## rutile TiO2, (111) film at +2% biaxial strain, space group C2/c, the ideal rutile cell's axes a ≤ b, single domain at 0 K and fixed strain
DFT (LDA) results
remark: the same calculation in r2SCAN+rVV10 missed its lab check; functionals give different space groups; undoped rutile TiO2 comes out much too soft
mean static permittivity: 431
static permittivity normal to the film: 273
static permittivity along a: 272
static permittivity along b: 272
static permittivity along c: 750

## the gas-phase dissociative ionization e⁻ + ZnCpMe → ZnMe⁺ + Cp + 2 e⁻
PBE0-D3(BJ)//ωB97X-D3(BJ) results
remark: not checked against measurements
thermochemical threshold energy at 0 K: 10.28 eV

## Si dangling bond (backed by two Ge and one Si) with added F near the interface of HfO2/SiO2 on Si0.75Ge0.25(001) strained to Si, Si0.75Ge0.25 side of interface 4, the lower (001) face of Si0.75Ge0.25 against SiO2, 0.6 Å in
HISS results
remark: one site in one model; shallow levels aren't counted; a lower structure may be missing
stable charge across the gap of Si0.75Ge0.25: 0.00 e

## Mo(110), with half a layer of O in threefold hollows (2×1), surface Mo atom (bonded to O and 10 Mo, and to O of the adsorbate; 1.1 Å below the adsorbate-free surface's top heavy atom) beside reacted acetylacetone (enol) (split into C5H7O2 (on Mo) and H (on Mo)), coverage 0.89 per nm²
r2SCAN on r2SCAN+rVV10 geometries results
remark: other products may be lower
Bader charge of Mo (ground state): 0.51 e
Bader charge of Mo (with the core hole, counting its charge): 0.06 e

## bare (100) face of TiN, reaction [C6H6N]* + Ru(PhEt)(Et-chd) → [C6H6N]Ru(PhEt)* + Et-chd (Ru(PhEt)(Et-chd) = (1-ethyl-1,4-cyclohexadiene)(ethylbenzene)ruthenium) at a full inhibitor layer of aniline (bound by aniline → C6H6N* + ½ H2; 4.5 per nm²), less one molecule per cell,, surface cell area 1.78 nm², p = 10 Pa
transition-state theory on rev-vdW-DF2//r2SCAN+rVV10 results
remark: not checked against measurements; with estimated vibrations
Arrhenius activation energy of desorption of the gaseous product (250 °C): 0.50 eV
log10 of the rate constant of desorption of the gaseous product in s⁻¹ (250 °C): 9.7

## hexagonal CaPt5 (P6/mmm)
r2SCAN+SOC results
remark: not checked against measurements
squared Drude plasma energy (along a): 17.0 eV²
squared Drude plasma energy (along c): 24.1 eV²

## alpha-quartz SiO2 (P3221), B–C defect pair (BSi–CO), charge -1, spin 1, about C1 symmetry, nucleus: O with 1 B at 1.47 Å and 1 Si at 1.58 Å, 2.48 Å from the atom with the most spin
r2SCAN on HSE06 geometries results
quadrupole coupling eQVzz/h of ¹⁷O: -5.71 MHz
net spin on the atom (in its Voronoi cell): 0.053 electrons

## amorphous InGaZnO4, O atom (bonded to 2 In and 1 Ga at 1.79 to 2.17 Å), defect-free, quenched sample 4
r2SCAN with semicore states results
remark: such values missed their lab check; a learned potential made the glass
quadrupole coupling C_Q of ¹⁷O: 3.73 MHz

## wurtzite AlN co-doped with Sr (12.5% of cation sites) and Zr (12.5% of cation sites), no applied stress, one SQS realization with cell contents Al36Sr6Zr6N48, uniformly poled (one domain)
r2SCAN+rVV10 results
remark: not checked against measurements
elastic constant C11: 276 GPa
elastic constant C12: 126 GPa
elastic constant C13: 108 GPa
elastic constant C33: 258 GPa
elastic constant C44: 79 GPa

## hexagonal GaAs (P63mc), slip by 1/3[-12-10] on the (10-10) plane, glide between the more closely spaced pair of atomic layers, 1.15 Å apart
PBEsol on r2SCAN geometries results
remark: not checked against measurements
unstable stacking fault energy (also relaxed sideways): 1605 mJ/m²

## bare AlN(10-10), band of the Al-N stretch of N bonded to Al and two C (mixed with the motion of the slab's own bonds; one mode per cell) at the reacting site after the step SiMe3(NMe2) → SiMe3* + NMe2*, cell area 0.9 nm²
DFT-PBEsol results
remark: not checked against measurements; the product may have lower forms; rough, from few k-points
infrared intensity (per cell, summed over both in-plane directions): 57 km/mol

## amorphous HfO2 between TiN(001) electrodes, mean line of the regular N atoms inside the electrode in a stack
PBEsol ΔSCF on r2SCAN geometries results
remark: one small model of the interface; the stack has a lower, rebuilt form
core-level N 1s binding energy (from the Fermi level, calibrated to one measured line): 397.36 eV